First-principles data

MgSc2Zr in P4/mmm by SevenNet-l3i5 (machine-learned potential) (remark: doubtful: it relaxed to a cell whose proportions differ from the given one's by over 8%) → volume per atom 24.8 Å^3/atom
Ga5In2As5Sb2 in R3m by PBEsol → volume per atom 25.9 Å^3/atom
ReRb2CsO4 in I-4 by PBEsol → second-order elastic constant C44 12.08 GPa, VRH Poisson's ratio 0.320, isotropic aggregate VP 2.928 km/s, transverse elastic wave velocity in the polycrystal 1.508 km/s, elastic Debye temperature θD 180.2 K
U2Cu4As5 in I4/mmm by r2SCAN+SOC → N(E) within ~0.4 eV of EF 0.542 states/eV per atom, maximum site-projected spin moment 1.958 μB, largest absolute orbital contribution to an atom's magnetic moment 1.434 μB
CuZr3N in Cmcm by PET-MAD-S 1.6 (machine-learned potential) (remark: without LO-TO splitting) → top zone-centre optical mode 495 cm⁻¹
Bi2Ga2Te5 in P-3m1 by rev-vdW-DF2 → calculated VBM–CBM gap 0.00 eV
LaPtSnSi in Cmcm by PBEsol → formation energy from the elements -1.03 eV/atom
ScAsO3 in R3m by MACE-MPA-0 (machine-learned potential) → lowest zone-center optical phonon frequency (negative if imaginary) 166.0 cm⁻¹
Sr2NiI in P21/m by PET-OMat-S (machine-learned potential) → shear modulus (VRH average) 11.70 GPa, E_VRH 29.04 GPa, VRH Poisson's ratio 0.242, isotropic aggregate VP 2.784 km/s, transverse elastic wave velocity in the polycrystal 1.625 km/s, elastic Debye temperature θD 165.9 K
C7H7NO2S4 in P21/c, 1 GPa by HSE06+D3 → calculated lowest direct band-gap energy E_dir 2.195 eV
AlPt3 in Pm-3m by MN12-SX → N(E) within ~0.2 eV of EF 0.499 states/eV per atom, mean Fermi velocity ⟨vF⟩ 5.215 10⁵ m/s
Sb4Al3PAs6 in R3m by SevenNet-0 (machine-learned potential) (remark: doubtful: it relaxed to a cell whose proportions differ from the given one's by over 8%) → formation energy from the elements -0.14 eV/atom